## SnSi11 in Cm, -1.5% uniaxial strain along [001]
DFT (LDA) results
hole mass (harmonic mean over directions): 0.209 m_e

## Sn2Si5Ge7 in Imm2, Imm2 order with 29% unlike pairs
PET-OMAD-S (machine-learned potential) results
bulk modulus: 67 GPa

## Mg2Mn3O8 in C2/m
WC results
computed band gap: 0.81 eV

## Mn in Fmmm, at 15 GPa
DFT (PBE) results
lattice constant a: 2.720 Å
lattice constant b: 3.889 Å
lattice constant c: 3.966 Å
density: 8.696 g/cm³
mean distance to the nearest neighbour: 2.373 Å
shortest distance from Mn to its first shell of neighbours: 2.373 Å
observed: Mn (I-43m) at ambient pressure: density 7.43 g/cm³

## ordered HgS0.5Se0.5 in P3m1, -3% biaxial strain in the (0001) plane
DFT (r2SCAN) results
energy relative to the unstrained cell: 13.09 meV/atom
mean in-plane stress, positive in tension: -2.474 GPa

## HfSn2GeO8 in Pm
r2SCAN+rVV10 results
bulk modulus: 183 GPa

## Sb3B5N8 in P3m1
DFT (LDA) results
density of states within about 0.4 eV of the Fermi level: 0.073 states/eV per atom

## MgZn4CdO6 in P3m1
HSE06@PBE results
computed smallest direct gap: 1.889 eV

## CoZr3Ni2Si3 in P3m1, -2% biaxial strain in the (0001) plane
DFT (PBE) results
density of states within about 0.2 eV of the Fermi level: 0.537 states/eV per atom
energy relative to the unstrained cell: 7.759 meV/atom
mean in-plane stress, positive in tension: -3.458 GPa

## CuGaCr4S8 in F-43m
vdW-DF-cx results
net moment: 0.85 μB/atom

## HfSi3O8 in P2/m, on the lattice of GeSi3O8
rev-vdW-DF2 results
hole mass (harmonic mean over directions): 1.518 m_e

## ordered InP0.5As0.5 in P-4m2
DFT (PBE) results
volume: 28.2 Å³/atom

## ThSb2 in P4/nmm, +1.5% biaxial strain in the (110) plane, other dimensions held
DFT (r2SCAN) results
density of states within about 0.2 eV of the Fermi level: 0.374 states/eV per atom
energy relative to the unstrained cell: 7.664 meV/atom
mean in-plane stress, positive in tension: 2.609 GPa

## Li2AgSbBr6 in Fm-3m
DFT (PBEsol) results
hole mass (harmonic mean over directions): 0.276 m_e

## Sb3GaSe4Te2, sheet, +0.5% biaxial strain in its plane
DFT (PBE) results
energy relative to the unstrained cell: 0.209 meV/atom
mean in-plane stress, positive in tension: 0.229 N/m

## Ca5Bi3 in P63/mcm, on the lattice of Ba5Bi3
DFT (PBEsol) results
mean distance to the nearest neighbour: 3.461 Å
mean distance from the Ca site to its first shell of neighbours: 3.796 Å

## LiMn4Fe3O12 in Im-3
PBE+U results
lattice constant a: 7.416 Å

## PtNiGeSi in Pmn21
DFT (PBEsol) results
energy of formation: -0.55 eV/atom

## WCrS2Se2 in P3m1, -3% biaxial strain in the (0001) plane
PBE+D3(BJ) results
computed smallest direct gap: 0.755 eV

## SnGe3SSe3 in R3m
DFT (PBEsol) results
remark: doubtful
hole mass (harmonic mean over directions): 0.344 m_e

## SnMoSe3Te, nanosheet
optB88-vdW results
remark: doubtful: it includes the strain energy of another functional's geometry
energy of formation: -0.06 eV/atom

## BaMgF4 in R-3m
DFT (PBEsol) results
remark: doubtful: the cell is unstable against strain in DFT
elastic constant C11: 55.58 GPa
elastic constant C12: 96.70 GPa
elastic constant C13: 62.53 GPa
elastic constant C33: 124.9 GPa
elastic constant C44: 42.91 GPa

## La2Y3LuO9 in Cm, -2% biaxial strain in the (100) plane
DFT (PBE) results
longest distance from La to its first shell of neighbours: 2.889 Å
strain normal to the (100) plane: 2.220 %

## SiO2 in Ima2, +1% biaxial strain in the (001) plane
PBE+D3 results
energy relative to the unstrained cell: 0.992 meV/atom
mean in-plane stress, positive in tension: 1.223 GPa